formula  symmetry  functional  formation energy from the elements [eV per atom]
BaAuP  P-6m2  PET-OMat-S (machine-learned potential)  -0.89
orthorhombic Nb1 Pb6 V2  C222  r²SCAN  0.36